Computed values

Compound & System & Functional & Remark & Result \\
\hline
unstrained Si0.5Ge0.5(001) with an overlayer of SiO2 & model's only Si atom bonded to two Ge, one O and one Si in the Si0.5Ge0.5 in a stack & PBEsol on HSE06 geometries & atoms' shifts narrowly missed their lab check; one small model of the interface; the alloy is an ordered stand-in; the frozen core made Si's shifts 12% too large in test molecules & initial-state Si 2p binding-energy shift (relative to the mean line inside the Si0.5Ge0.5) 0.54 eV \\
nitrided SiO2/Si(001) & model's only Si atom bonded to three O and one Si in the Si in a stack & PBEsol on HSE06 geometries & atoms' shifts narrowly missed their lab check; one small model of the interface; the frozen core made Si's shifts 12% too large in test molecules & initial-state Si 2p binding-energy shift (relative to the mean line inside the Si) 1.19 eV \\
nitrided SiO2 on Si0.75Ge0.25(110) strained to Si & model's only Si atom bonded to three O and one H in the amorphous SiO2 in a stack & PBEsol on HSE06 geometries & atoms' shifts narrowly missed their lab check; one small model of the interface; the frozen core made Si's shifts 12% too large in test molecules; includes this model's interface dipole & initial-state Si 2p binding-energy shift (relative to the mean line inside the Si0.75Ge0.25) 0.65 eV \\
HfO2/nitrided SiO2 on Si(001) & model's only Si atom bonded to two N and two O in the amorphous SiO2 on the channel's lower face in a stack & PBEsol on HSE06 geometries & atoms' shifts narrowly missed their lab check; one small model of the interface; the frozen core made Si's shifts 12% too large in test molecules; includes this model's interface dipole & initial-state Si 2p binding-energy shift (relative to the mean line inside the Si) 1.15 eV \\
unstrained Si0.25Ge0.75(001) with an overlayer of SiO2 & model's only Si atom bonded to two O and two Si in the Si0.25Ge0.75 in a stack & PBEsol on HSE06 geometries & atoms' shifts narrowly missed their lab check; one small model of the interface; the alloy is an ordered stand-in; the frozen core made Si's shifts 12% too large in test molecules & initial-state Si 2p binding-energy shift (relative to the mean line inside the Si0.25Ge0.75) 0.45 eV \\
Si3N4 on the polar planes of GaN & model's only Si atom bonded to five N in the amorphous Si3N4 in a stack & PBEsol on HSE06 geometries & atoms' shifts narrowly missed their lab check; one small model of the interface; the frozen core made Si's shifts 12% too large in test molecules & initial-state Si 2p binding-energy shift (relative to the mean line inside the amorphous Si3N4) 0.43 eV \\